{"formula": "PdCoGeSi (100) surface", "sg": "P21", "case": "d_slab = 9.4 Å", "xc": "PBEsol", "work function [eV]": 4.64}
{"formula": "Zr2Cu", "case": "slab cut parallel to the (001) plane, ≈11 Å thick, Zr → Al substitution at the outermost Zr sites", "xc": "PBEsol", "work function [eV]": 4.13}
{"formula": "C2AsPTe", "case": "atomically thin sheet", "xc": "LDA", "work function [eV]": 4.97}
{"formula": "RuNiSi2", "sg": "P21", "case": "(100) surface, 4.6 Å film", "xc": "PBEsol", "work function [eV]": 4.55}